ordered Ge₁.₅Si₁.₅N₄ (P6̄, hexagonal), Va_Ge[0] center, supercell of 28 atoms / HSEsol / computed highest occupied to lowest unoccupied eigenvalue gap: 0.850 eV / largest atomic spin magnetic moment: 0.634 Bohr magnetons
lithium hexafluoroferrate (Li₃FeF₆) (P3̄1m, trigonal) / r2SCAN / computed highest occupied to lowest unoccupied eigenvalue gap: 2.673 eV
ordered W₀.₅Mo₀.₅SSe (P6̄m2, hexagonal), S_Mo[0] center, supercell of 24 atoms / LDA (remark: doubtful: the moment doesn't fit the electron count, so bands are partly filled on this k-mesh) / computed highest occupied to lowest unoccupied eigenvalue gap: 0.000 eV
AlB₅N₃P₃ (Cm, monoclinic), Va_N[0] center (site 2 of 3), supercell of 36 atoms / r²SCAN+D3(BJ) / computed highest occupied to lowest unoccupied eigenvalue gap: 0.049 eV
zirconium silicon sulfide (ZrSiS) (P4/nmm, tetragonal), O_S center, site fraction 1/8 / HSE06 / computed highest occupied to lowest unoccupied eigenvalue gap: 0.000 eV
4H-germanium, P_Ge center (site 1 of 2), site fraction 1/32 / r2SCAN / computed highest occupied to lowest unoccupied eigenvalue gap: 0.000 eV
ordered Mg₀.₆Zn₀.₄O (C2/m, monoclinic), Au_Zn center, site fraction 1/6 / HSE06@PBE / computed highest occupied to lowest unoccupied eigenvalue gap: 1.771 eV / net spin magnetic moment per cell: 1 Bohr magnetons / largest atomic spin magnetic moment: 0.468 Bohr magnetons
Li₄H₈O₄Br₃Cl (Pm, monoclinic), Ni_Li center (site 3 of 3), 12.5% Ni-doped / HSE06 / computed highest occupied to lowest unoccupied eigenvalue gap: 2.876 eV / net spin magnetic moment per cell: 1 Bohr magnetons / largest atomic spin magnetic moment: 0.932 Bohr magnetons